Simulation summary

r²SCAN predicts that Cu2NiSiO4 in P2/m has a total magnetic moment per atom of 0.25 μB/atom.

optB88-vdW gives CaIrMnSi₂ in I4̄m2 a total magnetic moment per atom of 0.47 μB/atom.

rMS-RPBEl gives CoPdNi₂ in R3m (-1.2% isotropic strain within the (0001) plane) a total magnetic moment per atom of 0.90 μB/atom.

LDA gives MgMnNi4Au2N2 in I4/mmm (-3% biaxial strain in the (100) plane) (remark: not the ground state) a total magnetic moment per atom of 0.35 μB/atom.

PBEsol+SOC predicts that MnCo₂AuN in P4/mmm has a total magnetic moment per atom of 1.21 μB/atom.

LDA gives VZn₃ in P6₃/mmc a total magnetic moment per atom of 0.15 μB/atom.

GGA-PBEsol gives Mn3FeNi2 in P4/mmm (+1.5% biaxial strain in the (110) plane) a total magnetic moment per atom of 1.99 μB/atom.

LDA+U gives LiFeF₄ in Cmmm (under uniaxial strain of +1.6% in the [100] direction) a total magnetic moment per atom of 0.00 μB/atom.

vdW-DF2 predicts that MnRu₂Sb in R3̄m has a total magnetic moment per atom of 0.00 μB/atom.

r2SCAN+rVV10 gives 1T-VSe₂ in P3̄m1 (under uniaxial strain of -2% in the [0001] direction) a total magnetic moment per atom of 0.36 μB/atom.

r2SCAN-L predicts that KTiF₂Cl₂ in P4/mmm has a total magnetic moment per atom of 0.17 μB/atom.

HISS gives Sc₄ZrTiIn₆ in I4/mmm a total magnetic moment per atom of 0.27 μB/atom.

WC gives MgSc₃Mn₂ in P4/mmm (at the lattice parameters of MgSc₃Ru₂) a total magnetic moment per atom of 0.53 μB/atom.

WC predicts that Sc₃CoIn₂ in P4/mmm has a total magnetic moment per atom of 0.06 μB/atom.

r²SCAN predicts that VCr₃B₈ in P6/mmm has a total magnetic moment per atom of 0.49 μB/atom.

PBEsol+SOC gives Ca₅VO₆ in C2/m (under uniaxial strain of -2% in the [010] direction) (remark: not the ground state) a total magnetic moment per atom of 0.25 μB/atom.

HISS predicts that MoHgInF₆ in P312 (at the lattice parameters of MoZnInF₆) has a total magnetic moment per atom of 0.33 μB/atom.

GGA-PBEsol predicts that Sc3ZrTi2Co6 in Cmmm (remark: doubtful: two programs disagree under PBEsol) has a total magnetic moment per atom of 0.24 μB/atom.

r2SCAN+D3(BJ) gives VInO₂ in R3̄m a total magnetic moment per atom of 0.46 μB/atom.

WC gives W₂CrFe in Fm3̄m (at the lattice parameters of Ta₂CrFe) (remark: doubtful: the run may have ended in a false, metastable or unconverged electronic or spin state) a total magnetic moment per atom of 0.00 μB/atom.

LDA gives MnAl₂ in P6/mmm (remark: not the ground state) a total magnetic moment per atom of 0.00 μB/atom.

TPSS predicts that Sc₂MnNbO₇ in Cm has a total magnetic moment per atom of 0.36 μB/atom.

r2SCAN-L predicts that B2 NiMn in Pm-3m (-0.8% uniaxial strain along [110]) has a total magnetic moment per atom of 2.25 μB/atom.

OFR2 gives BaSrCaFeO₅ in Imm2 (remark: doubtful: the k-mesh, or the interpolation on it, may be too coarse) a total magnetic moment per atom of 0.31 μB/atom.

r²SCAN gives HfVP in P6̄2m a total magnetic moment per atom of 0.44 μB/atom.

r²SCAN predicts that CrIrAu₂ in P4/mmm has a total magnetic moment per atom of 0.85 μB/atom.

BEEF-vdW gives Ti₃Ru in Fm3̄m a total magnetic moment per atom of 0.60 μB/atom.

HISS gives TiV₃O₆ in R3 a total magnetic moment per atom of 0.70 μB/atom.

HLE17 gives Y₃Co₂Ga in P4/mmm (-1.5% isotropic strain within the (001) plane) (remark: doubtful) a total magnetic moment per atom of 0.16 μB/atom.

GGA-PBEsol gives PdNi5 in Cmmm a total magnetic moment per atom of 0.59 μB/atom.

optPBE-vdW predicts that NbAgCo4 in F-43m (on the lattice of NbAgCu4) has a total magnetic moment per atom of 0.71 μB/atom.

LDA+U predicts that MgMnTeO6 in P312 (remark: not the ground state) has a total magnetic moment per atom of 0.33 μB/atom.